Nb2CrFe (Fm-3m); r²SCAN; free-carrier plasma energy without interband screening: 3.91 eV; lowest volume plasmon energy Ep: 11.23 eV; plasmonic quality factor −ε1/ε2 at 633 nm: 0.17; opaque-surface solar absorptance α_sol: 35 %; visible light transmittance of a 10 nm film: 12 %; absorptive part ε2 of the interband dielectric function averaged from 800 to 2500 nm: 55